PBE gives tetragonal KZn2Si2 (I4/mmm, #139) a heat of formation of 0.0 eV atom⁻¹.